{"formula": "NbMoSe₄", "sg": "Cmm2", "xc": "r2SCAN+rVV10", "DOS within ~0.2 eV of EF [states/eV per atom]": 0.544}
{"formula": "C16H8N2", "sg": "P-1", "xc": "TASK", "theoretical electronic band gap [eV]": 1.75}
{"formula": "Al₂SiSe", "sg": "R3̄m", "xc": "hybrid DFT (HSE06)", "θD^el [K]": 401.4}
{"formula": "Fe3Cu", "sg": "P63/mmc", "xc": "BEEF-vdW", "DOS within ~0.4 eV of EF [states/eV per atom]": 1.109, "spin polarization ratio near the Fermi energy [%]": 0.27, "largest atomic spin magnetic moment [μB]": 1.869}
{"formula": "LiRu₂P", "sg": "Cmcm", "xc": "DFT-PBEsol", "volume per atom [A^3/atom]": 12.6}
{"formula": "TaWSi₄", "sg": "P4/nmm", "xc": "DFT (r2SCAN)", "DOS within ~0.4 eV of EF [states/eV per atom]": 0.198}
{"formula": "FePt2Zn", "sg": "P4/mmm", "case": "-1.2% biaxial strain in the (001) plane", "xc": "PBEsol+SOC", "total magnetic moment per atom [Bohr magnetons per atom]": 0.84}
{"formula": "MgCdZnSnS₄", "sg": "I4̄", "xc": "hybrid DFT (HSE06)", "theoretical lowest direct bandgap [eV]": 2.541, "hole effective mass (harmonic mean over directions) [mₑ]": 0.702}
{"formula": "CoNi2Zn", "sg": "P4/mmm", "xc": "PET-OMat-S (machine-learned potential)", "formation energy [eV/atom]": -0.09}
{"formula": "Sr₂LaWO₆", "sg": "C2/m", "case": "+0.5% equibiaxial strain in (001)", "xc": "DFT-PBEsol", "theoretical electronic band gap [eV]": 0.00}
{"formula": "LiHg2GaTe4", "sg": "I-4", "xc": "DFT-PBEsol", "remark": "without LO-TO splitting", "top zone-centre optical mode [cm^-1]": 345}
{"formula": "orthorhombic I", "sg": "Cmce", "xc": "HSE06+D3", "theoretical electronic band gap [eV]": 2.08, "experiment": "band gap 1.3 eV"}
{"formula": "Ti₂SC MAX phase", "xc": "DFT (LDA)", "DOS within ~0.2 eV of EF [states/eV per atom]": 0.262}
{"formula": "Mg₂Al", "sg": "Pnma", "xc": "DFT (LDA)", "remark": "doubtful: it includes the strain energy of another functional's geometry", "E − E(C2/c) [meV/atom]": 12.50}
{"formula": "NaBSe₂", "sg": "I4̄2d", "xc": "DFT-PBEsol", "formation energy [eV/atom]": -0.50}
{"formula": "Rh₂Mg₃", "sg": "P3̄m1", "xc": "hybrid DFT (HSE06)", "theoretical electronic band gap [eV]": 0.00}
{"formula": "In₂AlAs₂Sb", "sg": "P3̄m1", "xc": "vdW-DF3-opt1", "theoretical electronic band gap [eV]": 0.00}
{"formula": "CsKAs₃", "sg": "Fmmm", "xc": "MS-PBEl", "remark": "doubtful", "electron band mass [mₑ]": 0.55}
{"formula": "YInCl₆", "sg": "C2/c", "xc": "r2SCAN+D3(BJ)", "hole effective mass (harmonic mean over directions) [mₑ]": 1.593}
{"formula": "MnPdNi5", "sg": "Imm2", "xc": "DFT (r2SCAN)", "DOS within ~0.2 eV of EF [states/eV per atom]": 0.858, "spin polarization ratio near the Fermi energy [%]": -67.19, "largest atomic spin magnetic moment [μB]": 3.735}
{"formula": "HfZrTaS₆", "case": "2D sheet", "xc": "r2SCAN-L", "remark": "doubtful", "WF [eV]": 5.19}
{"formula": "zircon GdVO₄", "case": "+0.75% equibiaxial strain in (100)", "xc": "hybrid DFT (HSE06)", "theoretical electronic band gap [eV]": 4.41}
{"formula": "Zr2Hf2S7Se", "sg": "Cm", "xc": "DFT (r2SCAN)", "volume per atom [A^3/atom]": 23.8}
{"formula": "η-AuSn4", "sg": "Ccce", "case": "+3% uniaxial strain along [010], other dimensions held", "xc": "mBEEF", "DOS within ~0.2 eV of EF [states/eV per atom]": 0.437}